1. polar Pca2₁ phase of HfO2 with 6.25 cat.% Y and 6.25 cat.% Nb, (001) layer, +2% biaxial strain, one quasi-random Hf28Y2Nb2O64 structure, lowest polarization-inversion path found with no constraint on the path, 32 formula units: DFT (LDA) (remark: not checked against measurements; the path passes a structure below both polar states; its saddle is one of uniform reversal) switching barrier Eb 20.7 meV per formula unit